crystal; space group; case; theory; result; expt.
Mo₂AlN; No. 194; -; r2SCAN; density of states within about 0.2 eV of the Fermi level 0.694 states/eV per atom; -
ZrCo₇; No. 225; -; PET-OMat-S (machine-learned potential); "shear modulus (Hill average) 62.52 GPa; Young's modulus (Hill average) 166.1 GPa; elastic constant C11 201.5 GPa; elastic constant C12 140.5 GPa; elastic constant C44 100.7 GPa; Poisson's ratio (Hill average) 0.328"; -
AgTl5; I4/mcm; -; PBEsol; "density of states within about 0.4 eV of the Fermi level 0.423 states/eV per atom; shear modulus (Hill average) 5.96 GPa; Young's modulus (Hill average) 16.98 GPa; elastic constant C11 43.66 GPa; elastic constant C12 35.41 GPa; elastic constant C13 31.64 GPa"; -
SnC2N2Se2; P-1; on the lattice of SnC2N2S2; LAK; hole mass (harmonic mean over directions) 0.567 m_e; -
RbZnInCl₆; No. 149; -; SevenNet-0 (machine-learned potential); lowest optical phonon at the zone centre (negative if imaginary) 49.92 cm⁻¹; -
A15 Ta₃Au; -; uniaxially strained by -1.2% along [110]; LDA; density of states within about 0.2 eV of the Fermi level 1.476 states/eV per atom; -
NbFe₂Al; No. 123; -; PBEsol; volume 12.7 Å³/atom; -
vanadium(IV) sulfide; -; 2D sheet, cell parameters taken from TaS₂; PBEsol; "density of states within about 0.2 eV of the Fermi level 0.507 states/eV per atom; spin polarisation near the Fermi level 20.44 %; largest spin moment on one atom 0.861 μB"; -
Sc₂FeZn₄Ge₂; No. 139; AFM stacking of FM (110) layers; r2SCAN; "density 6.029 g/cm³; mean distance to the nearest neighbour 2.599 Å"; -
SrAgSn; P-62m; -; HSE06; theoretical band gap 0.00 eV; -
Bi2GeO5; Cmc21; -; HSE06; theoretical band gap 3.72 eV; Bi2GeO5 (orthorhombic, Cmc21): optical gap = 3.35 eV (powder, nanostructure, from absorption edge near 370 nm, nanosheet microflowers, UV-vis diffuse reflectance)
Mg₄HgSe₅; No. 166; -; BLYP; hole mass (harmonic mean over directions) 0.524 m_e; -